Simulation summary

| formula | space group | method | shear modulus [GPa] | Young's modulus [GPa] |
|---|---|---|---|---|
| KNaHfGeO5 | P2_1 | r2SCAN+rVV10 | 43 | 112 |
| SrMgCdP2 | P2_1/c | DFT-PBEsol | 41 | 99 |
| ZrVNi4 | F-43m | DFT (r2SCAN) | 96 | 246 |
| Sc2Te2S | R-3m | DFT (r2SCAN) | 18 | 44 |
| La4Sc4PS10Cl | P1 | DFT (r2SCAN) | 35 | 91 |
| GeSi3O | P3 | DFT (r2SCAN) | 58 | 140 |
| Th2CdZnAs2N2 | R-3m | r2SCAN+rVV10 | 52 | 133 |
| Co3V2O8 | Cmce | r2SCAN+U | 60 | 156 |